1. SrGe2O5 (P-1), Si substituting for Ge (site 1 of 3), 1 in 8: r2SCAN energy of substitution -2.7 eV
2. Sc4PtNi3 (11-20) surface (No. 166), 4.5 Å thick layer: r2SCAN+rVV10 (remark: doubtful: it includes the strain energy of another functional's geometry) γ_surf 1.5 J m-2
3. PdN2O6 (P21/c), sheet, 1 layer: LDA orientationally averaged effective hole mass (harmonic average) 3.097 m0
4. CsScCdCl6 (11-20) surface (No. 149), 13.3 Å thick layer: r2SCAN+SOC (remark: doubtful: it includes the strain energy of another functional's geometry) γ_surf 0.2 J m-2
5. La3YCo2In2 (No. 8): PBEsol electronic DOS in a window of about ±0.4 eV centered on the Fermi energy 0.772 states/eV per atom, mixing enthalpy with respect to Cmcm La2CoIn and Cmcm Y2CoIn -1.079 meV per atom
6. In2TeS (110) surface (No. 31), 6.3 Å thick layer: AM05 CBM depth below vacuum 3.7 eV
7. TiNb2Mn3 (110) surface (No. 123), 4.2 Å thick layer: mBEEF (remark: doubtful) electronic DOS in a window of about ±0.2 eV centered on the Fermi energy 1.000 states/eV per atom, spin polarization near E_F -33.88 %, largest single-site spin moment (m_max) 2.775 μB
8. Zr2NiAsP (No. 194), neutral Ni antisite on the Zr site (Ni(Zr)), 30 atoms per supercell: PBEsol electronic DOS in a window of about ±0.4 eV centered on the Fermi energy 0.389 states/eV per atom
9. YRh2Zn2 (P4/mbm), (100) surface, 18.0 Å film: HSE12 vacuum work function 4.2 eV
10. UPd2Si2 (Fmmm): r2SCAN electronic DOS in a window of about ±0.4 eV centered on the Fermi energy 0.894 states/eV per atom, largest single-site spin moment (m_max) 2.330 μB [experimental value: UPd2Si2 (ThCr2Si2 type, I4/mmm): ordered moment = 1.9 μB (for U, 8 K, elastic neutron scattering)]
11. Sc4CS3 (100) surface (No. 139), 5.0 Å thick layer: HSE06 calculated E_g 0.0 eV
12. ScIn2N3 (11-20) surface (No. 156), 7.0 Å thick layer: AM05 (remark: doubtful: it includes the strain energy of another functional's geometry) γ_surf 1.4 J m-2
13. MgHg2Te3 (010) surface (No. 44), 20.6 Å thick layer: HSE06 γ_surf 0.1 J m-2
14. BaPdSn (No. 198): PBEsol average volume per atom 30 Å³ per atom
15. YCu6Ga6 (C2/m), neutral Ga vacancy (site 2 of 3), 26-atom cell, from the pure elements: rev-vdW-DF2 (remark: doubtful: it includes the strain energy of another functional's geometry) E_f 1.3 eV
16. Co4PdSe8 (No. 119), Al substitutional on Co (Al(Co)), on 1 of 8 sublattice sites: r2SCAN+rVV10 (remark: doubtful: it includes the strain energy of another functional's geometry) energy of substitution -0.9 eV